Computed values

[r²SCAN + one-dimensional multiphonon theory with HSE06 coupling] sinoite (Si2N2O), O-site F (F_O), μ_tot(q = 0) = 1 μB, μ_tot(q = -1) = 0 μB, q = 0 in a metastable atomic configuration (remark: one charge is never the lowest (negative U); it has rearranged away from the named sites; one vibration describes it poorly; from an extrapolated curve; other routes probably dominate; near or past the s-wave limit, so it only shows fast capture; such values missed their lab check badly, and real capture can be far faster): hole capture cross-section σ_p at 300 K via direct multiphonon emission, defect charge q = -1 before capture = 2.4e-13 cm²
[DD-r²SCAN + one-dimensional multiphonon theory with HSE06 coupling] cubic Y2O3 (Ia-3), Si on Y's site, on the Y site with 6 O neighbours at a mean 2.28 Å, net spin 1 μB at charge +2 and 0 μB at charge +1 (remark: the host also self-traps holes; from an extrapolated curve; such values missed their lab check badly, and real capture can be far faster): hole capture cross-section σ_p at 300 K via direct multiphonon emission, defect charge q = +1 before capture = 4.5e-19 cm²
[DD-r²SCAN + one-dimensional multiphonon theory with HSE06 coupling] monoclinic HfO2 (P2_1/c, monoclinic), complex of Hf-site W and interstitial H (W_Hf–H_i), overall spin moment 1 μB when the defect charge is -2, 0 μB when it is -3 (remark: such values missed their lab check badly, and real capture can be far faster): electron capture cross section by direct multiphonon emission at 300 K for the defect in charge state -2 = 1.8e-18 cm²
[r²SCAN + one-dimensional multiphonon theory with HSE06 coupling] 4H-SiC (P6_3mc, hexagonal), complex of a C antisite on the Si site and Si-site Mg (C_Si–Mg_Si), Si(h) and Si(k) sites, total magnetization 3 μ_B (q = +1) and 2 μ_B (q = 0) (remark: the spin is unsure; such values missed their lab check badly, and real capture can be far faster): hole capture cross-section σ_p at 300 K via direct multiphonon emission, defect charge q = 0 before capture = 5.8e-16 cm²
[DD-r²SCAN + one-dimensional multiphonon theory with HSE06 coupling] zinc-blende GaSb (F-43m), Sb on Ga's site, net spin 0 μB at charge +2 and 1 μB at charge +1 (remark: other routes probably dominate; depends on where the coupling is taken; such values missed their lab check badly, and real capture can be far faster): hole capture cross-section σ_p at 300 K via direct multiphonon emission, defect charge q = +1 before capture = 9.9e-19 cm²
[r²SCAN + one-dimensional multiphonon theory with HSE06 coupling] cubic diamond (C), substitutional Li dopant (Li_C), overall spin moment 1 μB when the defect charge is -2, 0 μB when it is -3 (remark: an unsure charge correction; the carrier changes its orbital on the way; other routes probably dominate; the repulsion is overstated; such values missed their lab check badly, and real capture can be far faster): electron capture cross section by direct multiphonon emission at 300 K for the defect in charge state -2 = 9.3e-23 cm²
[r²SCAN + one-dimensional multiphonon theory with HSE06 coupling] monoclinic ZrO2 (P2_1/c, monoclinic), O-site Se (Se_O), O site in a shell of 3 Zr, mean radius 2.09 Å, charge states +1 and 0 with net moments of 1 μB and 0 μB respectively (remark: it has rearranged away from the named sites; one charge is never the lowest (negative U); other routes probably dominate; depends on where the coupling is taken; such values missed their lab check badly, and real capture can be far faster): electron capture cross section by direct multiphonon emission at 300 K for the defect in charge state +1 = 4.4e-20 cm²
[HSE06 + one-dimensional multiphonon theory] ZnGaInO4 (P2/m, monoclinic), complex of a Zn antisite on the Ga site and a Ga vacancy (Zn_Ga–V_Ga), ordered cations, spin moment of 1 μB in the -1 charge state and 0 μB in the -2 charge state (remark: one charge is never the lowest (negative U); the spin is unsure; the pair isn't bound at some charges; one vibration describes it poorly; such values missed their lab check badly, and real capture can be far faster): electron capture cross section by direct multiphonon emission at 300 K for the defect in charge state -1 = 2.7e-19 cm², electron capture cross section by direct multiphonon emission at 150 K for the defect in charge state -1 = 5.5e-21 cm², electron capture cross section by direct multiphonon emission at 450 K for the defect in charge state -1 = 1.3e-18 cm², nonradiative electron capture coefficient at 300 K, direct multiphonon emission, for a center initially in charge state -1 = 6.3e-12 cm³/s, activation energy of the electron capture cross-section near 300 K, charge state -1 = 0.12 eV